First-principles data

Q: What does HSE06 give for an Ir-on-Al substitution (Ir$_{Al}$) in α-Al$_2$O$_3$ [R-3c, #167] (charge +3, spin 3/2, about C3 symmetry, nucleus: Ir with 6 O at 1.87 to 1.94 Å, part of the defect and with the most spin) (remark: transition-metal guests' couplings missed their lab check; much of the isotropic part may be the PAW potential's error; the PAW potential made test molecules' isotropic parts too large; the orbital term is left out, and may be large; the isotropic part lacks core polarization; in a test radical the isotropic part was over 25% off the all-electron value)?
A: The principal ¹⁹³Ir hyperfine value (smallest in size) is -71.6 MHz, the principal ¹⁹³Ir hyperfine value (middle in size) is -71.6 MHz and the principal ¹⁹³Ir hyperfine value (largest in size) is -71.6 MHz.